Calculated properties

* rhombohedral barium titanate, interstitial iron (Fe(i)): r²SCAN shortest Fe–O bond length, q = +4 1.80 Å, shortest Fe–O bond length, q = +2 1.89 Å, shortest Fe–O bond length, q = +1 1.94 Å
* alpha-quartz SiO2 (P3221), Ge on Si's site next to a vacancy of O, net spin 1 μB at charge +1 and 0 μB at charge 0, in a metastable form at charge 0: HSE (remark: one charge is never the lowest (negative U); such energies were too low in their lab check) Eem^vert (e⁻ capture, initial q = +1) 2.80 eV, vertical excitation energy from the defect level to the CBM, initial charge state 0 5.80 eV, vertical emission energy for recombination of a valence band hole with the defect in charge state 0 2.02 eV, vertical photoionisation energy for hole release from charge state +1 5.02 eV
* CH2CH2OH on Ir(111) at an initial Cp coverage of 1.9 nm⁻², slab area 1.61 × 10⁻¹⁴ cm² per cell: rev-vdW-DF2 (remark: this method missed its lab check on clean surfaces; the layer has a lower arrangement that the search missed; the clean surface's cell may differ in width) E_ads − E_ads(clean surface), positive if weaker 0.21 eV
* bare (111) surface of cubic bixbyite In2O3, C atom (bonded to 3 H and C; 2.3 Å above the adsorbate-free surface's top heavy atom; one of 3 alike) of intact adsorbed Hf(NEtMe)4, surface concentration Γ = 0.56 nm⁻²: r²SCAN+rVV10 d_C-H 1.09 Å, C–C bond length 1.52 Å